Computed values

With DFT-r2SCAN, we obtain for ordered Mg$_{0.5}$Hg$_{0.5}$Te (P3m1, #156) (at a pressure of 2 GPa) a lowest optical-branch frequency at the BZ center (negative for an imaginary mode) of 22.98 1/cm, an orientation-averaged phonon thermal conductivity at room temperature of 1.471 W/(m·K), a basal-plane (⊥ c) lattice thermal conductivity at room temperature of 1.703 W/(m·K), a lattice thermal conductivity parallel to c (300 K) of 1.008 W/(m·K) and an isotopically pure lattice thermal conductivity κ$_{pure}$ at room temperature, averaged over x, y and z of 1.479 W/(m·K).
With HSEsol, we obtain for CrWSi$_{4}$ (F222, #22) a frequency of the highest optical mode at Γ in the computed cell of 498.4 1/cm.
With rVV10, we obtain for H$_{2}$HgNCl (Pmma, #51) (+0.5% [010] uniaxial strain) (remark: without LO-TO splitting) a top zone-centre optical mode of 3236 1/cm.
Calculations on Rb2Cs2OBr2 (I4/mmm) with DFT-r2SCAN yield a formation energy from the elements of -1.6 eV per atom.